compound; space group; system; theory; result
B20 PtAl; -; +1.5% shear strain between [110] and [001]; optB88-vdW; "mean density of states in a window of roughly ±0.2 eV centred on EF 0.221 states/eV per atom; strain energy per atom 0.739 meV atom⁻¹; shear stress τ 1.052 GPa"
CaCdAl4; F-43m; -; r²SCAN; "mean density of states in a window of roughly ±0.2 eV centred on EF 0.450 states/eV per atom; direction-averaged Drude plasma frequency 6.149 eV; ρ × λ (directional average) 11.55 10⁻¹⁶ Ω m²"
MgPtCu2; P4/mmm; -; HISS; "mean density of states in a window of roughly ±0.2 eV centred on EF 0.174 states/eV per atom; Fermi-surface average of vF 10.41 10⁵ m/s"
Zr5Ir; Cmmm; on the lattice of Nb5Ir; HSE; mean density of states in a window of roughly ±0.2 eV centred on EF 0.909 states/eV per atom